NiTa2O6 (P42/mnm)
functional: revPBE
remark: of the electrons alone, at long wavelengths
refractive index n: 2.54
optical birefringence: 0.0794

tetragonal Sr2CuO2Br2 (I4/mmm), at the r2SCAN+D4 geometry
functional: HSE06
remark: on the structure from r²SCAN+D4, of the electrons alone, at long wavelengths
refractive index n: 1.98
optical birefringence: 0.131

tetragonal spinel LiZnNbO4
functional: r2SCAN+D3
remark: of the electrons alone, at long wavelengths
refractive index n: 2.06
optical birefringence: 0.0431

monoclinic MgGa2S4 (C2/c)
functional: HSEsol
remark: of the electrons alone, at long wavelengths
refractive index n: 2.26
optical birefringence: 0.0697

cubic ZrTe3O8 (Ia-3)
functional: RPBE
remark: of the electrons alone, at long wavelengths
refractive index n: 2.08
optical birefringence: 0.000

BIBO (BiB3O6), geometry optimized with r2SCAN
functional: r2SCAN with independent particles and HSE06's gap, at 589 nm
refractive index n: 1.83
optical birefringence: 0.123
observed: refractive index = 1.784 (single crystal, at 1064 nm, middle principal value, 298 K)

cubic BaZrO3 (Pm-3m)
functional: HSE06
remark: of the electrons alone, at long wavelengths
refractive index n: 2.06
optical birefringence: 0.000

monoclinic Zn2Te3O8 (C2/c), at the r2SCAN+D4 geometry
functional: r²SCAN
remark: of the electrons alone, at long wavelengths
refractive index n: 2.03
optical birefringence: 0.248